Computed values

According to PBE+D3(BJ), a 2D sheet of rhombohedral ScSbSeTe2 (space group R3m) (1L) (remark: doubtful) has an ionization potential of 4.25 eV.
According to DFT-PBEsol, a (11-20)-oriented trigonal ordered ZnSe0.5Te0.5 surface (space group P3m1) (4.1 Å thick) has an ionization potential of 5.79 eV.
At the RPBE+D3 level, a 2D sheet of hexagonal ordered In0.5Ga0.5S (space group P63mc) (2-layer-thick film) (remark: doubtful) shows an ionization potential of 6.28 eV.
According to optB88-vdW, a (11-20)-oriented rhombohedral AlInO3 surface (space group R3c) (10.3 Å thick) has an ionization potential of 6.86 eV.
According to DFT-PBEsol, a 2D sheet of Bi2Te3 has an ionization potential of 5.48 eV.
According to DFT-PBE, a (10-10)-oriented slab of Al6C3SeS2 (thickness ≈ 10 Å, indexed as {11-20} in the underlying hexagonal cell) has an ionization potential of 4.72 eV.
According to HSEsol, a 2D sheet of hexagonal InS (space group P-6m2) (2-layer-thick film) has an ionization potential of 6.63 eV.
At the DFT-PBE level, a (001)-oriented theta-Al2O3 surface (16.4 Å thick) shows an ionization potential of 6.78 eV.
At the DFT-PBEsol level, a (110)-oriented tetragonal ordered In0.5Al0.5N surface (space group I-42d) (10.0 Å thick) shows an ionization potential of 5.38 eV.
According to DFT-PBE, a (100)-oriented ferroelectric orthorhombic HfO2 surface (10.5 Å thick) has an ionization potential of 7.02 eV.
At the DFT-PBEsol level, the (0001) surface of akimotoite (MgSiO3) (space group R-3) (13.7 Å film) shows an ionization potential of 5.15 eV.
As measured, GaSb (F-43m) has an ionisation energy of 4.76 eV. At the DFT-PBE level, a (11-20)-oriented wurtzite GaSb surface (space group P63mc) (6.5 Å thick) shows an ionization potential of 4.79 eV.
According to DFT-PBE, a (110)-oriented tetragonal ZnBa3P2S surface (space group P4/mmm) (6.6 Å thick) has an ionization potential of 3.33 eV.
At the DFT-PBE level, a 2D sheet of CdI2 shows an ionization potential of 6.41 eV.
At the r2SCAN+rVV10 level, a 2D sheet of β-PbO (space group Pbcm) (2-layer-thick film) shows an ionization potential of 5.02 eV.
According to PBE+D3(BJ), a sheet of Sb2SSeTe (space group Pm) (1 layer) (remark: doubtful) has an ionization potential of 5.13 eV.
At the DFT-PBE level, a (001)-oriented c-Si surface (slab thickness 13.6 Å, H-passivated) shows an ionization potential of 4.93 eV.
According to DFT-PBEsol, a (010)-oriented orthorhombic BAlN2 surface (space group Pmn21) (15.1 Å thick) has an ionization potential of 4.69 eV.
According to r2SCAN+D4, a 2D sheet of monoclinic As2Se3 (space group C2/m) (2-layer-thick film) has an ionization potential of 5.31 eV.
According to DFT (LDA), a neutral S vacancy in a sheet of MoS2 (under +1.2% of biaxial strain in its plane, 36-atom cell) has an ionization potential of 6.02 eV.
At the DFT-PBE level, the (100) surface of GaAl4P5 (space group Imm2) (3.9 Å film) shows an ionization potential of 5.97 eV.
At the HSE06@PBE level, a (001)-oriented scheelite-type ReNaO4 surface (5.8 Å thick) shows an ionization potential of 9.21 eV.
At the DFT-PBEsol level, a (11-20)-oriented rhombohedral Zn3S2Se surface (space group R3m) (3.9 Å thick) shows an ionization potential of 6.13 eV.
According to DFT-PBEsol, a (11-20)-oriented rhombohedral ordered Cd0.5Hg0.5S0.5Te0.5 surface (space group R3m) (4.4 Å thick) has an ionization potential of 5.46 eV.